## tetragonal CaHfAg2Sn4 in P4/mmm, neutral Ag vacancy (VAg) (next to 4 Ca and 8 Sn), supercell size: 32 atoms
PBEsol results
electronic density of states near the Fermi level (within about 0.4 eV): 0.452 states/eV per atom